Calculated properties

r²SCAN gives the La–W complex (La_Hf–W_Hf) in HZO in Pc (ferroelectric orthorhombic phase with alternating (001) planes of Hf and Zr, q = +1) (remark: such values missed their lab check) a ΔEB(O 1s) relative to the perfect crystal (initial state, mean of 2 atoms 3.1 Å from the defect centre) of -0.07 eV, an O 1s binding energy shift relative to defect-free bulk in the initial-state approximation (single atom 3.2 Å from the defect centre) of 0.63 eV, an initial-state O 1s core-level binding-energy shift relative to the perfect crystal (single atom 3.7 Å from the defect center, lower value of the 2 inequivalent sites at that distance) of 0.23 eV, an initial-state O 1s core-level binding energy shift relative to the pristine crystal for an atom 3.7 Å from the defect center (higher value of 2 inequivalent site types at that distance) of 1.10 eV, an O 1s binding energy shift relative to defect-free bulk in the initial-state approximation (single atom 3.9 Å from the defect centre) of 0.47 eV and an O 1s binding energy shift relative to defect-free bulk in the initial-state approximation (single atom 4.0 Å from the defect centre) of -0.09 eV.
r²SCAN predicts that the Al–vacancy complex (Al_Y–Va_O) in cubic yttrium oxide in Ia-3 (charge state -2, at the Y site coordinated by 6 O at 2.25–2.33 Å) (remark: such values missed their lab check) has an O 1s binding energy shift relative to defect-free bulk in the initial-state approximation (single atom 2.3 Å from the defect centre) of -0.25 eV, an O 1s binding energy shift relative to defect-free bulk in the initial-state approximation (single atom 2.4 Å from the defect centre) of -0.29 eV, an O 1s binding energy shift relative to defect-free bulk in the initial-state approximation (single atom 2.8 Å from the defect centre) of -0.94 eV, an O 1s binding energy shift relative to defect-free bulk in the initial-state approximation (single atom 2.9 Å from the defect centre) of -0.97 eV, an O 1s binding energy shift relative to defect-free bulk in the initial-state approximation (single atom 3.5 Å from the defect centre) of -1.20 eV and an O 1s binding energy shift relative to defect-free bulk in the initial-state approximation (single atom 3.6 Å from the defect centre) of -0.51 eV.
r²SCAN gives the N–Nb complex (N_O–Nb_Hf) in baddeleyite-type hafnium oxide (charge state 0, at the O site coordinated by 4 Hf at 2.14–2.25 Å) (remark: such values missed their lab check) an initial-state O 1s core-level binding energy shift relative to the pristine crystal, averaged over 2 atoms at 2.2 Å from the defect center (lower value of 2 inequivalent site types at that distance) of 0.07 eV, an initial-state O 1s core-level binding energy shift relative to the pristine crystal for an atom 2.2 Å from the defect center (higher value of 2 inequivalent site types at that distance) of 0.34 eV, an O 1s binding energy shift relative to defect-free bulk in the initial-state approximation (single atom 2.6 Å from the defect centre) of 0.43 eV, an O 1s binding energy shift relative to defect-free bulk in the initial-state approximation (single atom 2.7 Å from the defect centre) of 0.21 eV, an O 1s binding energy shift relative to defect-free bulk in the initial-state approximation (single atom 3.1 Å from the defect centre) of 0.02 eV and an O 1s binding energy shift relative to defect-free bulk in the initial-state approximation (single atom 3.2 Å from the defect centre) of -0.01 eV.
r²SCAN gives an Ag-for-Ti substitution in rutile (titanium dioxide) (net charge +1 e) (remark: such values missed their lab check; metastable, as the same atoms form a lower defect) a ΔEB(O 1s) relative to the perfect crystal (initial state, mean of 6 atoms 2.0 Å from the defect centre) of 0.63 eV, a ΔEB(O 1s) relative to the perfect crystal (initial state, mean of 4 atoms 3.5 Å from the defect centre) of 0.00 eV, a ΔEB(O 1s) relative to the perfect crystal (initial state, mean of 3 atoms 3.6 Å from the defect centre) of 0.01 eV and a ΔEB(O 1s) relative to the perfect crystal (initial state, mean of 2 atoms 4.1 Å from the defect centre) of -0.09 eV.
r²SCAN predicts that the Ge–Ge complex (Ge_Zr–Ge_Zr) in monoclinic zirconia in P21/c (net charge -2 e) (remark: such values missed their lab check) has an O 1s binding energy shift relative to defect-free bulk in the initial-state approximation (single atom 3.1 Å from the defect centre) of -0.87 eV, an O 1s binding energy shift relative to defect-free bulk in the initial-state approximation (single atom 3.3 Å from the defect centre) of -0.80 eV, an O 1s binding energy shift relative to defect-free bulk in the initial-state approximation (single atom 3.4 Å from the defect centre) of -1.01 eV, an O 1s binding energy shift relative to defect-free bulk in the initial-state approximation (single atom 3.7 Å from the defect centre) of -0.16 eV, an O 1s binding energy shift relative to defect-free bulk in the initial-state approximation (single atom 3.8 Å from the defect centre) of 0.02 eV and an O 1s binding energy shift relative to defect-free bulk in the initial-state approximation (single atom 3.9 Å from the defect centre) of -0.28 eV.
r²SCAN gives C on O's site next to Hf on Al's site in alpha-Al2O3 in R-3c (charge +1) (remark: such values missed their lab check) an O 1s binding energy shift relative to defect-free bulk in the initial-state approximation (single atom 4.6 Å from the defect centre) of 0.56 eV and an O 1s binding energy shift relative to defect-free bulk in the initial-state approximation (single atom 5.4 Å from the defect centre) of 0.56 eV.
r²SCAN predicts that the Mg–Zr complex (Mg_In–Zr_In) in bixbyite indium oxide (defect charge 0, sites: In (6 × O at 2.18 Å) and In (6 × O at 2.13–2.23 Å)) (remark: such values missed their lab check) has an initial-state O 1s core-level binding-energy shift relative to the perfect crystal (single atom 1.4 Å from the defect center, lower value of the 2 inequivalent sites at that distance) of -0.29 eV, an initial-state O 1s core-level binding energy shift relative to the pristine crystal for an atom 1.4 Å from the defect center (higher value of 2 inequivalent site types at that distance) of -0.13 eV, an O 1s binding energy shift relative to defect-free bulk in the initial-state approximation (single atom 2.5 Å from the defect centre) of -0.41 eV, an initial-state O 1s core-level binding-energy shift relative to the perfect crystal (single atom 2.8 Å from the defect center, lower value of the 2 inequivalent sites at that distance) of -0.43 eV, an initial-state O 1s core-level binding energy shift relative to the pristine crystal for an atom 2.8 Å from the defect center (higher value of 2 inequivalent site types at that distance) of 0.11 eV and an O 1s binding energy shift relative to defect-free bulk in the initial-state approximation (single atom 2.9 Å from the defect centre) of 0.05 eV.
r²SCAN predicts that a vacancy of Zr next to interstitial H in ZrSiO4 in I41/amd (charge -1) (remark: such values missed their lab check) has an O 1s binding energy shift relative to defect-free bulk in the initial-state approximation (single atom 1.5 Å from the defect centre) of 0.63 eV, an initial-state O 1s core-level binding-energy shift relative to the perfect crystal (single atom 2.1 Å from the defect center, lower value of the 2 inequivalent sites at that distance) of -1.50 eV, an initial-state O 1s core-level binding energy shift relative to the pristine crystal for an atom 2.1 Å from the defect center (higher value of 2 inequivalent site types at that distance) of -1.22 eV, an initial-state O 1s core-level binding-energy shift relative to the perfect crystal (single atom 2.4 Å from the defect center, lower value of the 2 inequivalent sites at that distance) of -0.93 eV, an initial-state O 1s core-level binding energy shift relative to the pristine crystal for an atom 2.4 Å from the defect center (higher value of 2 inequivalent site types at that distance) of 1.88 eV and an O 1s binding energy shift relative to defect-free bulk in the initial-state approximation (single atom 2.6 Å from the defect centre) of -1.00 eV.
r²SCAN predicts that the Ge–In complex (Ge_Ga–In_Ga) in β-gallium oxide in C2/m (+1 charge state, on two gallium sites, the first with 4 oxygen neighbors at 1.84–1.87 Å, the second with 6 at 1.94–2.07 Å) (remark: such values missed their lab check) has an initial-state O 1s core-level binding energy shift relative to the pristine crystal for an atom 3.0 Å from the defect center (higher value of 2 inequivalent site types at that distance) of 0.84 eV, an O 1s binding energy shift relative to defect-free bulk in the initial-state approximation (single atom 3.2 Å from the defect centre) of 0.21 eV, an O 1s binding energy shift relative to defect-free bulk in the initial-state approximation (single atom 3.3 Å from the defect centre) of 0.27 eV and an O 1s binding energy shift relative to defect-free bulk in the initial-state approximation (single atom 3.7 Å from the defect centre) of 0.20 eV.
r²SCAN predicts that the Al–Na complex (Al_Mg–Na_Mg) in magnesium oxide (net charge 0 e) (remark: such values missed their lab check) has a ΔEB(O 1s) relative to the perfect crystal (initial state, mean of 2 atoms 1.5 Å from the defect centre) of 0.00 eV, a ΔEB(O 1s) relative to the perfect crystal (initial state, mean of 2 atoms 2.5 Å from the defect centre) of 0.45 eV, a ΔEB(O 1s) relative to the perfect crystal (initial state, mean of 2 atoms 2.7 Å from the defect centre) of -0.53 eV, a ΔEB(O 1s) relative to the perfect crystal (initial state, mean of 2 atoms 3.2 Å from the defect centre) of 0.39 eV and a ΔEB(O 1s) relative to the perfect crystal (initial state, mean of 2 atoms 3.4 Å from the defect centre) of -0.51 eV.
r²SCAN predicts that the Si–vacancy complex (Si_Hf–Va_O) in hafnium silicate in I41/amd (net charge +2 e) (remark: such values missed their lab check) has an initial-state O 1s core-level binding energy shift relative to the pristine crystal, averaged over 2 atoms at 1.7 Å from the defect center (lower value of 2 inequivalent site types at that distance) of 0.70 eV, an initial-state O 1s core-level binding energy shift relative to the pristine crystal for an atom 1.7 Å from the defect center (higher value of 2 inequivalent site types at that distance) of 0.90 eV, an O 1s binding energy shift relative to defect-free bulk in the initial-state approximation (single atom 2.5 Å from the defect centre) of -0.05 eV, an O 1s binding energy shift relative to defect-free bulk in the initial-state approximation (single atom 2.7 Å from the defect centre) of 0.76 eV, a ΔEB(O 1s) relative to the perfect crystal (initial state, mean of 2 atoms 2.9 Å from the defect centre) of 0.99 eV and an O 1s binding energy shift relative to defect-free bulk in the initial-state approximation (single atom 3.4 Å from the defect centre) of 0.52 eV.
r²SCAN predicts that the Al–Na complex (Al_Si–Na_i) in low quartz (silica) (net charge 0 e) (remark: such values missed their lab check) has an O 1s binding energy shift relative to defect-free bulk in the initial-state approximation (single atom 3.2 Å from the defect centre) of 0.22 eV, an initial-state O 1s core-level binding-energy shift relative to the perfect crystal (single atom 3.4 Å from the defect center, lower value of the 2 inequivalent sites at that distance) of 0.47 eV, an initial-state O 1s core-level binding energy shift relative to the pristine crystal for an atom 3.4 Å from the defect center (higher value of 2 inequivalent site types at that distance) of 0.60 eV, a Si 2p binding energy shift relative to defect-free bulk in the initial-state approximation (single atom 3.5 Å from the defect centre) of -0.60 eV, an O 1s binding energy shift relative to defect-free bulk in the initial-state approximation (single atom 3.5 Å from the defect centre) of 0.64 eV and a Si 2p binding energy shift relative to defect-free bulk in the initial-state approximation (single atom 3.9 Å from the defect centre) of -0.60 eV.